Calculated properties

- WSi2 in I4/mmm, (110) surface, C11b structure, 15.9 Å slab, relaxed in the 1×1 cell, cut between atomic planes 2.27 Å apart, with W and Si outermost on both sides, for the Si atom 2.28 Å below the outermost atom: DFT-r2SCAN outward displacement from the ideal bulk position 0.02 angstrom, lateral displacement relative to the bulk-terminated position 0.00 angstrom, Bader charge 0.00 e, minimum Si-W distance 2.492 angstrom
- Ru in P6_3/mmc, [1-210]-oriented step edge, as found on vicinal surfaces inclined toward (10-10), on the (10-11) face, (40-43) vicinal slab, no reconstruction, step height 1 layer, terrace width 18.2 Å, short first interlayer spacing on the terrace, lowest-energy step-edge termination (PBEsol), minimum coordination number 8 at Ru, mean for Ru sites of coordination number 8 within 3.15 Å: DFT-PBEsol outward relaxation perpendicular to the vicinal surface relative to the bulk-terminated position -0.11 angstrom, mean bond strain with respect to the bulk crystal -1.6 %, centre of the occupied d band (ε_d − E_F) -2.63 eV
- Cu in Fm-3m, kink in the close-packed A ledge with a square microfacet on the (111) surface plane, average over 9-fold coordinated Cu atoms (neighbors within 3.03 Å) on unreconstructed vicinal (15 13 23) with 8.3 Å wide terraces and 11.4 Å between kinks: DFT-PBEsol outward relaxation perpendicular to the vicinal surface relative to the bulk-terminated position -0.03 angstrom, mean bond strain with respect to the bulk crystal -0.8 %, centre of the occupied d band (ε_d − E_F) -2.60 eV
- NiSi2, A-type step on the (111) surface, fluorite structure, unreconstructed, terrace ending in a whole Si-Ni-Si layer, one layer high, from the vicinal (113) surface with terraces 5.5 Å wide, second lowest-energy edge termination in PBEsol at midway chemical potentials, whose least coordinated atom is Si with 5 neighbours, with 1 more Si atom per period than the crystal and its terraces would have, for the Ni atom with 7 neighbours within 2.80 Å: DFT-PBEsol outward relaxation perpendicular to the vicinal surface relative to the bulk-terminated position -0.09 angstrom, mean bond strain with respect to the bulk crystal -0.4 %, centre of the occupied d band (ε_d − E_F) -3.11 eV
- ScAl3, close-packed B-type step (triangular microfacet) on the (111) surface, L12 structure, unreconstructed, one layer high, from the vicinal (221) surface with terraces 8.3 Å wide, second lowest-energy edge termination in PBEsol at midway chemical potentials, whose least coordinated atom is Al with 7 neighbours, with 0.33 fewer Sc atoms per period than the crystal and its terraces would have, for the Al atom with 11 neighbours within 3.46 Å: DFT-PBEsol outward relaxation perpendicular to the vicinal surface relative to the bulk-terminated position 0.20 angstrom, mean bond strain with respect to the bulk crystal 0.4 %
- Ir in Fm-3m, A step (close-packed, with a square microfacet) on the (111) surface, unreconstructed, one layer high, from the vicinal (112) surface with terraces 6.3 Å wide, for the Ir atom with 10 neighbours within 3.25 Å: DFT-PBEsol outward relaxation perpendicular to the vicinal surface relative to the bulk-terminated position 0.05 angstrom, mean bond strain with respect to the bulk crystal 0.0 %, centre of the occupied d band (ε_d − E_F) -3.30 eV
- MgO in Fm-3m, (311) surface, 16.4 Å slab, relaxed in the 1×1 cell, cut between atomic planes 0.63 Å apart, with O outermost on one side and Mg on the other, on the side cut with Mg outermost, for the Mg atom 1.28 Å below the outermost atom: DFT-r2SCAN (remark: may depend on the slab's thickness) outward displacement from the ideal bulk position -0.01 angstrom, lateral displacement relative to the bulk-terminated position 0.00 angstrom, Bader charge 1.65 e, minimum Mg-O distance 2.066 angstrom, site-resolved magnetic moment 0.00 Bohr magnetons
- AlNi in Pm-3m, step along [010] on the Al-terminated (100) surface, stepped (501) surface, terraces 14.3 Å across, non-reconstructed one-layer step, edge termination of second-lowest PBEsol formation energy with chemical potentials halfway between their limits, most undercoordinated atom Al (6 neighbors), Al-enriched by 0.5 atoms per repeat length compared with bulk and terraces, values for the Al with 12 neighbors inside a 2.98 Å radius: DFT-PBEsol outward relaxation perpendicular to the vicinal surface relative to the bulk-terminated position -0.16 angstrom, mean bond strain with respect to the bulk crystal -2.0 %